Computed values

## β-Si3N4(0001) with 6.0 NH2 and 6.0 NH per nm², gain peak (mostly the symmetric C-H stretch of CH3 bonded to C) in the infrared difference spectrum (after less before, reacting groups only, field normal to the surface, 20 cm-1 line width) of the step N-H* + Si(nPr)Cl3 → N-Si(nPr)Cl2* + HCl, 1.5 nm² cell
r2SCAN+rVV10 results
remark: not checked against measurements; the product may have lower forms
IR intensity increase ΔI per cell, as one line of the same peak height: 8.3 km/mol

## a-SiO2 terminated by OH at an areal density of 4.1 nm⁻², gain peak (mostly the antisymmetric Si-O stretch of O bonded to two Si) in the infrared difference spectrum (after less before, reacting groups only, field normal to the surface, 20 cm-1 line width) of the step O-H* + SiMe3(OEt) → O-SiMe3* + EtOH, 1.5 nm² cell
r2SCAN+rVV10 results
remark: not checked against measurements; one small patch, and a learned potential made the glass; the product may have lower forms
IR intensity increase ΔI per cell, as one line of the same peak height: 150 km/mol

## H/Si(100)-(2×1) at 1 ML coverage (one H on each dimerized Si), gain peak (mostly the antisymmetric deformation of CH3 bonded to C) in the infrared difference spectrum (after less before, reacting groups only, field normal to the surface, 20 cm-1 line width) of the step Si-H* + Si(nPr)Cl3 → Si-Si(nPr)Cl2* + HCl, 1.2 nm² cell
r2SCAN+rVV10 results
remark: not checked against measurements; this method's intensities are noisy on Si and Ge, and weak ones by twofold or more; the product may have lower forms
IR intensity increase ΔI per cell, as one line of the same peak height: 4.5 km/mol